Calculated properties

HISS run on orthorhombic palladium tetrafluoride [Fdd2, #43] finished: calculated Eg^dir = 3.924 eV
HSE06 run on cubic Fr₂ScAgCl₆ (110) surface [Fm3̄m, #225], 7.3 Å thin film finished: calculated Eg^dir = 4.840 eV